Computed values

- Al2B5N6P (space group R3m), +1.5% biaxial strain in the (0001) plane: TM DOS within ~0.4 eV of E_F 0.029 states/eV per atom
- Ba3Ti2Te6 (space group I4/mmm, #139): GGA-PBEsol DOS within ~0.4 eV of E_F 0.746 states/eV per atom, spin polarisation near the Fermi level 50.27 %, G_Hill 13.38 GPa, modulus of elasticity (Hill average) 35.72 GPa, single-crystal elastic constant C11 64.04 GPa, single-crystal elastic constant C12 33.79 GPa
- rock salt SnP (space group Fm-3m, #225): r²SCAN (remark: doubtful) DOS within ~0.4 eV of E_F 0.332 states/eV per atom
- Fe3CoSn8 (space group P422, #89): GGA-PBEsol (remark: doubtful) DOS within ~0.4 eV of E_F 0.617 states/eV per atom, spin polarisation near the Fermi level 14.37 %, maximum local spin moment 1.788 μ_B